| Compound | Case | Theory | Remark | Result |
|---|---|---|---|---|
| CH2NCCH* → CH2NCC* + H* on Ni/Si-terminated NiSi(111) | - | harmonic transition-state theory on rev-vdW-DF2 | this method missed its lab check on barriers; the surface itself rearranges; the barrier may be too low, as DFT didn't follow the whole path | log10 k_f(200 °C) in s⁻¹ -3.3; log10 k_f(300 °C) in s⁻¹ -0.4; log10 k_f(400 °C) in s⁻¹ 1.7; log10(k_rev/s⁻¹) at 300 °C, per site at unit coverages 2.6; base-10 logarithm of the reactive sticking coefficient at 300 °C 0.0 |
| Langmuir–Hinshelwood step IrCl3* + AlH2* → AlH2Cl* + IrCl2* on Ir(111) | - | harmonic transition-state theory on RPBE//rev-vdW-DF2 | a bond is so stretched that an adsorbate may be little more than its pieces; no saddle, as the path falls straight to the products | log10 of the site-normalized forward rate constant in s⁻¹ at unit coverages, 200 °C 8.8; log10 of the site-normalized forward rate constant in s⁻¹ at unit coverages, 300 °C 9.5; log10 of the site-normalized forward rate constant in s⁻¹ at unit coverages, 400 °C 10.1; log10(k_rev/s⁻¹) at 300 °C, per site at unit coverages -5.8 |
| CHNC(CH3)NC* → CNC(CH3)NC* + H* on Co/Si-terminated CoSi(100) | - | harmonic transition-state theory on RPBE//rev-vdW-DF2 | - | log10 k_f(200 °C) in s⁻¹ 9.4; log10 k_f(300 °C) in s⁻¹ 10.2; log10 k_f(400 °C) in s⁻¹ 10.7; log10(k_rev/s⁻¹) at 300 °C, per site at unit coverages 8.8 |
| the reaction HCOOH* → CHOH* + O* on Mo(110) precovered with 6.2 O per nm² | 1.12 nm² cell | harmonic transition-state theory on RPBE//rev-vdW-DF2 | the layer rearranges into a higher form than its reference, and a lower one may exist; the barrier may be too high, as the path starts above the reactants' lowest state | log10 k_f(200 °C) in s⁻¹ 10.4; log10 k_f(300 °C) in s⁻¹ 10.9; log10 k_f(400 °C) in s⁻¹ 11.3 |